With r2SCAN+rVV10 with HSE06 band edges, we obtain for KCl (110) on an Y3TaO7 (100) substrate a valence band discontinuity ΔE_v (positive if higher in the film) of -0.495 eV and a conduction band discontinuity ΔE_c (positive if higher in the film) of 1.03 eV.
Calculations on BeF2 (10-10) on an InGaZnO4 (11-20) substrate with r2SCAN+rVV10 with HSE06 band edges yield a valence band discontinuity ΔE_v (positive if higher in the film) of -3.73 eV and a conduction band discontinuity ΔE_c (positive if higher in the film) of 4.35 eV.